Calculated properties

Ca2Te2O7 (space group Cm) / r2SCAN / vibrational frequency with the highest IR intensity 708 cm⁻¹ / intensity of the strongest IR band 1115 km/mol / sum of IR intensities 7616 km/mol / wavenumber of the highest-lying longitudinal polar phonon 823 cm⁻¹
ZnGaVO4 (space group C2/m) / r2SCAN+U and HSE06 / vibrational frequency with the highest IR intensity 403 cm⁻¹ / intensity of the strongest IR band 1203 km/mol / sum of IR intensities 4728 km/mol / wavenumber of the highest-lying longitudinal polar phonon 703 cm⁻¹